When Sr2TiRuO6 [I4/mmm] is calculated with mBEEF, the net moment is 0.20 μB per atom. We ran DFT-PBEsol on Mo3Pt3Co2 [Pmm2, no. 25] (+4.5% shear strain between [001] and [100]) and found that its net moment is 0.36 μB per atom. We ran DFT-r2SCAN on LiFeBr2I2 [C2] (-0.75% biaxial strain in the (001) plane) and found that its net moment is 0.00 μB per atom. When IrF4 [Fdd2, no. 43] is calculated with SCAN+rVV10, the net moment is 0.20 μB per atom.